According to hybrid DFT (HSE06), a vacancy of Si next to interstitial O in β-Si3N4 (space group P63/m) (charge -3, spin 1/2, about Cs symmetry, nucleus: Si with 4 N at 1.72 to 1.75 Å, 2.47 Å from the atom with the most spin, mean of 2 alike) (remark: the isotropic part lacks core polarization) has a principal ²⁹Si hyperfine value (smallest in size) of -0.34 MHz, a principal ²⁹Si hyperfine value (middle in size) of 1.28 MHz and a principal ²⁹Si hyperfine value (largest in size) of -7.88 MHz.